According to LDA, GeO4Ti [P21/c] (remark: doubtful: it includes the strain energy of another functional's geometry) has an energy relative to the I-4m2 phase of -10.68 meV/atom.